Crystal	Symmetry	Method	Average distance from the V site to its 14 nearest neighbors [angstrom]
TiVGeSi3	C2	r2SCAN	2.801